First-principles data

* W-Co compound W5Co (space group #65), uniaxial strain ε = -1.5% along [100]: PET-OMat-S (machine-learned potential) energy difference ΔE with respect to the unstrained lattice 3.003 meV atom⁻¹, σ (uniaxial, tension positive) -4.075 GPa
* Zn4Cd6SeSTe8 (space group P1), +0.5% biaxial strain in the (001) plane: MACE-MPA-0 (machine-learned potential) energy difference ΔE with respect to the unstrained lattice 0.268 meV atom⁻¹, mean in-plane stress σ∥ (positive = tensile) 0.268 GPa
* BaCF (space group #12), +4.5% shear, axes [100] and [010]: PET-MAD-S 1.6 (machine-learned potential) energy difference ΔE with respect to the unstrained lattice 3.464 meV atom⁻¹, shear stress σs 1.087 GPa
* delafossite silver indium oxide, biaxially strained by -3% in the (11-20) plane, cell otherwise fixed: GAM energy difference ΔE with respect to the unstrained lattice 25.90 meV atom⁻¹, mean in-plane stress σ∥ (positive = tensile) -9.139 GPa
* barium gold bismuth phosphide (Ba4Au2BiP) (space group #47), +2.25% shear, axes [001] and [010]: r²SCAN energy difference ΔE with respect to the unstrained lattice 0.854 meV atom⁻¹, shear stress σs 0.374 GPa
* wurtzite InN (space group P63mc), +2.25% shear strain between [1-100] and [11-20]: r²SCAN energy difference ΔE with respect to the unstrained lattice 1.395 meV atom⁻¹, shear stress σs 1.269 GPa
* Ta-Mo compound Ta6Mo (space group #139), under biaxial strain of -1.5% in the (110) plane: PET-OMat-S (machine-learned potential) energy difference ΔE with respect to the unstrained lattice 5.174 meV atom⁻¹, mean in-plane stress σ∥ (positive = tensile) -3.123 GPa
* GeI3 (space group R-3), +3% biaxial strain in the (10-10) plane, other dimensions held: PET-OMAD-S+D3(BJ) (machine-learned potential) energy difference ΔE with respect to the unstrained lattice 5.232 meV atom⁻¹, mean in-plane stress σ∥ (positive = tensile) 0.690 GPa
* AlIn5P5Sb (space group #25), uniaxial strain ε = -2% along [100]: MACE-MPA-0 (machine-learned potential) energy difference ΔE with respect to the unstrained lattice 2.520 meV atom⁻¹, σ (uniaxial, tension positive) -1.503 GPa
* Ag2AuNi3Pd3Sn6 (space group #146), under biaxial strain of -2% in the (10-10) plane: PET-OMAD-S (machine-learned potential) energy difference ΔE with respect to the unstrained lattice 8.911 meV atom⁻¹, mean in-plane stress σ∥ (positive = tensile) -4.183 GPa
* V3Al (space group Pm-3n), +1% biaxial strain in the (001) plane: SevenNet-l3i5 (machine-learned potential) energy difference ΔE with respect to the unstrained lattice -10.85 meV atom⁻¹, mean in-plane stress σ∥ (positive = tensile) -3.784 GPa
* CuFeBr2I2 (space group P1), -1% biaxial strain in the (001) plane: MACE-MPA-0 (machine-learned potential) energy difference ΔE with respect to the unstrained lattice 0.162 meV atom⁻¹, mean in-plane stress σ∥ (positive = tensile) -0.068 GPa
* Ag2HfS2Se (space group #12), uniaxial strain ε = -2% along [010]: PET-OMat-S (machine-learned potential) energy difference ΔE with respect to the unstrained lattice 1.718 meV atom⁻¹, σ (uniaxial, tension positive) -1.174 GPa
* chalcopyrite silver thioaluminate, under biaxial strain of +1% in the (100) plane: PET-OMat-S+D3(BJ) (machine-learned potential) energy difference ΔE with respect to the unstrained lattice 0.761 meV atom⁻¹, mean in-plane stress σ∥ (positive = tensile) 0.578 GPa
* D019 Co3Mo (space group #194), under biaxial strain of +1% in the (0001) plane: EAM (force field) energy difference ΔE with respect to the unstrained lattice 2.286 meV atom⁻¹, mean in-plane stress σ∥ (positive = tensile) 2.954 GPa
* β-plumbous oxide, uniaxial strain ε = -1.6% along [001]: r2SCAN+D3(BJ) energy difference ΔE with respect to the unstrained lattice 1.452 meV atom⁻¹, σ (uniaxial, tension positive) -1.438 GPa
* chalcopyrite CGSe, +3.6% shear, axes [110] and [001]: PET-OMAD-S (machine-learned potential) energy difference ΔE with respect to the unstrained lattice 3.426 meV atom⁻¹, shear stress σs 1.403 GPa
* AuPTe (space group #8), uniaxial strain ε = -1.2% along [010]: PET-OMat-S (machine-learned potential) (remark: doubtful: it relaxed to a cell whose proportions differ from the given one's by over 8%) energy difference ΔE with respect to the unstrained lattice 0.889 meV atom⁻¹, σ (uniaxial, tension positive) -1.047 GPa
* HP1-SiS2 (space group P21/c), -1.2% uniaxial strain along [001]: MACE-MPA-0+D3(BJ) (machine-learned potential) energy difference ΔE with respect to the unstrained lattice 0.707 meV atom⁻¹, σ (uniaxial, tension positive) -0.798 GPa
* Mn-Pt compound Mn3Pt (space group #115), uniaxial strain ε = +1.6% along [100]: SevenNet-0 (machine-learned potential) (remark: doubtful) energy difference ΔE with respect to the unstrained lattice 1.038 meV atom⁻¹, σ (uniaxial, tension positive) 1.699 GPa
* indium aluminum selenide (InAlSe3) (space group #36), under biaxial strain of +1.5% in the (010) plane: r2SCAN+D3(BJ) energy difference ΔE with respect to the unstrained lattice 4.076 meV atom⁻¹, mean in-plane stress σ∥ (positive = tensile) 1.695 GPa
* phenacite-type trigermanium tetranitride, under biaxial strain of +3% in the (11-20) plane: MACE-MPA-0+D3(BJ) (machine-learned potential) energy difference ΔE with respect to the unstrained lattice 19.21 meV atom⁻¹, mean in-plane stress σ∥ (positive = tensile) 8.170 GPa
* zirconium oxide (Zr27O49) (space group #156), under biaxial strain of -0.8% in the (11-20) plane: MACE-MPA-0 (machine-learned potential) energy difference ΔE with respect to the unstrained lattice 1.327 meV atom⁻¹, mean in-plane stress σ∥ (positive = tensile) -2.240 GPa
* Hf-Rh-Pd-Al compound Hf3Rh2PdAl3 (space group #189), under biaxial strain of -2% in the (0001) plane: PET-OMat-S (machine-learned potential) energy difference ΔE with respect to the unstrained lattice 4.409 meV atom⁻¹, mean in-plane stress σ∥ (positive = tensile) -2.250 GPa
* karrooite (magnesium dititanate), under biaxial strain of +0.8% in the (010) plane: PET-OMAD-S (machine-learned potential) energy difference ΔE with respect to the unstrained lattice 1.272 meV atom⁻¹, mean in-plane stress σ∥ (positive = tensile) 2.212 GPa
* Ni3AgCuGa3 (space group Pmm2), +1.5% biaxial strain in the (100) plane: PET-MAD-S 1.6 (machine-learned potential) energy difference ΔE with respect to the unstrained lattice 3.243 meV atom⁻¹, mean in-plane stress σ∥ (positive = tensile) 2.616 GPa
* scandium tungsten oxide (Sc6WO12) (space group #148), under biaxial strain of +2.4% in the (0001) plane: r²SCAN (remark: doubtful: two programs disagree under PBEsol) energy difference ΔE with respect to the unstrained lattice 11.96 meV atom⁻¹
* Rh-Ru-Al compound Rh2RuAl4 (space group #160), biaxially strained by +2% in the (0001) plane, cell otherwise fixed: r²SCAN energy difference ΔE with respect to the unstrained lattice 12.22 meV atom⁻¹, mean in-plane stress σ∥ (positive = tensile) 6.481 GPa
* tin zinc cadmium telluride (Sn2ZnCdTe4) (space group #156), under biaxial strain of +2% in the (0001) plane: rev-vdW-DF2 energy difference ΔE with respect to the unstrained lattice 4.410 meV atom⁻¹, mean in-plane stress σ∥ (positive = tensile) 1.033 GPa
* Hf3N8Si3 (space group #146), under biaxial strain of +3% in the (0001) plane: PET-OMAD-S (machine-learned potential) energy difference ΔE with respect to the unstrained lattice 15.56 meV atom⁻¹, mean in-plane stress σ∥ (positive = tensile) 6.952 GPa
* SrPb2SnTe3S (space group Pm), +2% uniaxial strain along [100]: r²SCAN energy difference ΔE with respect to the unstrained lattice 1.250 meV atom⁻¹, σ (uniaxial, tension positive) 0.604 GPa
* Ca3GeO (space group #74), uniaxial strain ε = +1% along [100]: PET-OMat-S+D3(BJ) (machine-learned potential) energy difference ΔE with respect to the unstrained lattice 0.767 meV atom⁻¹, σ (uniaxial, tension positive) 1.190 GPa